Computed values

HSE06@PBE gives a sheet of Sb2SeTe2 (+1% biaxial strain in its plane) (remark: doubtful: the step to a band edge, which was taken from another method's bands, may not hold here) an ionization potential of 5.8 eV. DFT (r2SCAN) predicts that a two-dimensional (2D) nanosheet of SnHgSeTe (remark: doubtful) has an ionization potential of 5.0 eV. HSEsol gives a two-dimensional (2D) nanosheet of HAlO2 (in-plane uniaxial ε = +1.2%, ⊥ shortest lattice translation) (remark: doubtful: the run may have ended in a false, metastable or unconverged electronic or spin state) an ionization potential of 7.0 eV. DFT-PBE gives a two-dimensional (2D) nanosheet of ordered Sn0.5Ge0.5Sb2Te4 an ionization potential of 4.8 eV. rSCAN predicts that a sheet of PbZrBr6 (-3% biaxial strain in its plane) has an ionization potential of 7.2 eV. DFT-PBE gives a sheet of Ga2SeS (remark: doubtful) an ionization potential of 5.9 eV. rSCAN predicts that a two-dimensional (2D) nanosheet of AlBSb2 has an ionization potential of 5.0 eV. PBEsol+D3(BJ) gives a two-dimensional (2D) nanosheet of BiSbTe3 (in-plane ε_xx = ε_yy = +3.2%) an ionization potential of 5.2 eV. SCAN predicts that a two-dimensional (2D) nanosheet of ordered MoS1.5Se0.5 (remark: doubtful) has an ionization potential of 5.8 eV. DFT-PBEsol gives a two-dimensional (2D) nanosheet of GeBiSbTe4 (remark: doubtful) an ionization potential of 5.1 eV. DFT-PBEsol gives a two-dimensional (2D) nanosheet of PtSSe (cell parameters taken from SnSSe) (remark: doubtful) an ionization potential of 6.3 eV. DFT-PBE gives a sheet of AgInI2 an ionization potential of 5.6 eV. WC gives a two-dimensional (2D) nanosheet of Sn3S2Se4 (remark: doubtful) an ionization potential of 6.3 eV. DFT-PBE predicts that a two-dimensional (2D) nanosheet of tin monosulfide has an ionization potential of 4.6 eV. hybrid DFT (HSE06) gives a two-dimensional (2D) nanosheet of CdMnCl4 (in-plane uniaxial ε = -1%, ⊥ shortest lattice translation) an ionization potential of 7.8 eV. PBEsol+D3 gives a two-dimensional (2D) nanosheet of ordered In0.75Ga0.25Te an ionization potential of 5.4 eV.